CsNbB2O6 in #31, W substitutional on Nb; HSE06 hybrid DFT; (0/+1) CTL above the VBM: 3.97 eV; (0/+1) CTL below the CBM: 0.84 eV; (-1/0) CTL above the VBM: 4.29 eV; (-1/0) CTL below the CBM: 0.52 eV
Ba3Sn2O7 in #139, O-site vacancy, 2b site (0, 0, 0.5); HSE06 hybrid DFT (remark: further charges may be stable); (+1/+2) CTL above the VBM: 2.66 eV; (+1/+2) CTL below the CBM: 0.88 eV; (0/+1) CTL above the VBM: 2.69 eV; (0/+1) CTL below the CBM: 0.85 eV
arsenopyrite-type RhP2 in P21/c, C on P's site, site 4e at 0.17 0.12 0.81; r²SCAN with HSE06 band edges; (-1/0) CTL above the VBM: 0.01 eV; (-1/0) CTL below the CBM: 0.81 eV
Mg2ZnP2 in #156, Li substitutional on Mg, 1a site at (0, 0, 0); r²SCAN with HSE06 band edges; (-1/0) CTL above the VBM: 0.01 eV; (-1/0) CTL below the CBM: 1.64 eV
Ca2ZnN2 in #139, Li substitutional on Ca; HSE06 hybrid DFT; (-1/0) CTL above the VBM: 0.07 eV; (-1/0) CTL below the CBM: 1.57 eV
CaMgGe in #62, La substitutional on Ca; DD-RSH-CAM (remark: further charges may be stable); (0/+1) CTL above the VBM: 0.17 eV; (0/+1) CTL below the CBM: 0.01 eV
Ag2Al2TeS3 in #5, Mg substitutional on Al; HSE06 hybrid DFT (remark: further charges may be stable); (-1/0) CTL above the VBM: 0.44 eV; (-1/0) CTL below the CBM: 2.15 eV
scheelite-type potassium tetraoxotechnetate(VII), Mo substitutional on Tc; HSE06 hybrid DFT (remark: further charges may be stable); (0/+1) CTL above the VBM: 2.04 eV; (0/+1) CTL below the CBM: 2.73 eV; (-1/0) CTL above the VBM: 2.05 eV; (-1/0) CTL below the CBM: 2.72 eV
Mg2SiSe4 in Pnma, Se on Si's site; r²SCAN with HSE06 band edges; (-2/-1) CTL above the VBM: 2.04 eV; (-2/-1) CTL below the CBM: 1.02 eV; (-4/-2) CTL above the VBM: 2.98 eV; (-4/-2) CTL below the CBM: 0.09 eV
SrLaAgSe2S in #63, Li substitutional on Sr; r²SCAN+rVV10 with HSE06 band edges (remark: further charges may be stable); (-1/0) CTL above the VBM: 0.28 eV; (-1/0) CTL below the CBM: 2.03 eV
Al5As3S3 in Pmm2, As on S's site, site 2h at 0.5 0.34 0.27; HSE06 hybrid DFT; (-1/0) CTL above the VBM: 0.85 eV; (-1/0) CTL below the CBM: 1.46 eV
La3InO6 in #36, O-site vacancy, 8b site (0.16, 0.01, 0.27); DD-RSH-CAM (remark: further charges may be stable); (+1/+2) CTL above the VBM: 4.32 eV; (+1/+2) CTL below the CBM: 1.12 eV; (0/+1) CTL above the VBM: 4.61 eV; (0/+1) CTL below the CBM: 0.82 eV